Calculated properties

Compound; Space group; System; Method; Remark; Result
gaseous GeN; -; name: germanium mononitride; G0W0@ωB97X-D3(BJ)//ωB97X-D3(BJ); not checked against measurements; "EB of occupied level 7 (numbered from the HOMO, degenerate levels grouped) 22.6 eV; EB of occupied level 8 (numbered from the HOMO, degenerate levels grouped) 24.1 eV"
reaction Rh(MeCp)* + H* → Rh* + MeCpH* on Rh(211); -; MeCpH: 1-methylcyclopentadiene; harmonic transition-state theory on RPBE//rev-vdW-DF2; "an adsorbate's ring lies on the surface, and has nearly left its metal; the saddle is only one stage's, and another may be higher; the barrier may be too low, as DFT didn't follow the whole path; DFT didn't follow the whole path"; "log10 of the forward rate coefficient in s⁻¹ per surface site at 200 °C, for unit coverages of the reactants -6.1; log10 of the forward rate coefficient in s⁻¹ per surface site at 300 °C, for unit coverages of the reactants -2.9; log10 of the forward rate coefficient in s⁻¹ per surface site at 400 °C, for unit coverages of the reactants -0.7"
amorphous Ga-Zn oxide (Ga:Zn = 1:5); -; "O atom (neighbours Ga at 1.83 Å (which has 3 O), Zn at 1.95 Å (4 O), Zn at 1.99 Å (4 O); 2.48 Å from the defect) at an O vacancy holding one H (charge 0; as H on metal; the missing O was bonded to 1 Ga and 2 Zn; nearest metals Zn at 1.8 Å, Zn at 2.1 Å, Zn at 2.7 Å, Ga at 2.7 Å and Zn at 2.8 Å)"; r2SCAN; "a learned potential made the glass; this form is never the stable one in HSE06"; "integrated s spin density within the atom's PAW sphere 0.009 electrons; spin-up minus spin-down p occupancy of the atom's PAW sphere 0.115 electrons"
wurtzite ZnO with 8.33% Li and 8.33% B on the cation sublattice; -; zero stress, single Zn40Li4B4O48 SQS, homogeneous polarization switching via the nonpolar h-BN-like phase; r2SCAN+rVV10; not checked against measurements; "activation barrier for ferroelectric switching 150.0 meV per formula unit; total energy change on polarization reversal with the dopant configuration frozen -3.7 meV per formula unit; spontaneous polarization Ps (half the switched charge along c) 89.3 μC/cm2"
ZnTe (F-43m) with P on 3.12% of the Te sites (5.6×10²⁰ cm⁻³); -; periodic array of neutral dopants, at the undoped r2SCAN+rVV10 lattice, no spin-orbit coupling; r2SCAN; not checked against measurements; dopant scattering strength for holes 0.21 eV from the band edge at scattering vector 0.52 Å⁻¹, as rms matrix element times cell volume 31 eV Å³
Si2H6 on fluorinated anatase TiO2(101) (5.2 terminal and 5.2 bridging F per nm²); -; intact molecule, surface coverage 0.86 nm^-2; ωB97M-V//r2SCAN+rVV10; "not checked against measurements; at best metastable, as a reacted form is lower in r2SCAN+rVV10"; adsorption energy E_ads (negative = exothermic) -0.31 eV
amorphous In-Zn-O with In:Zn = 1:5; -; "12 O atoms (those within 4 Å of the defect) at interstitial H (charge -1; as H on metal; nearest metals In at 1.8 Å, Zn at 1.8 Å, Zn at 2.8 Å, Zn at 2.9 Å and Zn at 3.0 Å)"; r2SCAN; "not checked against measurements; a learned potential made the glass; usually not the lowest form at this charge; without the cell's charged background, about 0.2 eV higher per unit of positive charge"; average defect-induced change in the initial-state O 1s binding energy of the same atoms -0.20 eV
oxygen vacancy (V_O) close to the interface between amorphous Hf0.5Zr0.5O2 and amorphous SiO2; -; 1.3 Å into the amorphous Hf0.5Zr0.5O2 from interface 2, total charge +1, reaction: H in the O vacancy → the vacancy + H on a nearby anion; HISS; "one path at one site in one model; not checked against measurements"; "forward activation energy 2.84 eV; reverse activation energy 0.43 eV; energy difference between final and initial states, E_f − Ei 2.41 eV"
SiCl3OC(CH3)(CHC(CH3)(O))(ads) → SiCl2OC(CH3)(CHC(CH3)(O))(ads) + Cl(ads) on CoSi2(110) (Co/Si-terminated); -; -; optB88-vdW//rev-vdW-DF2; "the same calculation in rev-vdW-DF2 missed its lab check; a lower, chelated state may have been missed; DFT didn't follow the whole path"; activation energy from the adsorbed reactant 0.53 eV
2H-aluminium nitride; -; B–vacancy complex (B_Al–V_Al), charge -1, spin 1, about C1 symmetry, nucleus: Al with 4 N at 1.87 to 1.95 Å, 1.95 Å from the atom with the most spin; DD-PBE0 on HSE06 geometries; the isotropic part lacks core polarization; "²⁷Al Fermi contact coupling A_iso -12.5 MHz; ²⁷Al dipolar hyperfine coupling b (A∥ = a_iso + 2b) 0.40 MHz"
single W adatom on Ta(110) with 0.25 ML Pd substituted into the top layer; -; -; transition-state theory on RPBE with r2SCAN+rVV10's prefactor; "not checked against measurements; the added element's arrangement is assumed; the prefactor is assumed, and may be tenfold off"; "site-exchange rate per path with a top-layer atom, 25 °C 0.0015 s⁻¹; site-exchange rate per path with a top-layer atom, 100 °C 1.9 s⁻¹; site-exchange rate per path with a top-layer atom, 250 °C 6400 s⁻¹; site-exchange rate per path with a top-layer atom, 400 °C 570000 s⁻¹"
monoclinic zirconium oxide; P21/c; C–Ge complex (C_O–Ge_Zr), charge +1, spin 1/2, on the O site with 4 Zr at a mean 2.21 Å, about C1 symmetry, nucleus: Zr with 7 O at 2.01 to 2.43 Å, 3.39 Å from the atom with the most spin; PBEsol on HSE06 geometries; this charge is never the stable one; "e²qQ/h (⁹¹Zr) -39.0 MHz; Voronoi spin population of the atom 0.009 electrons"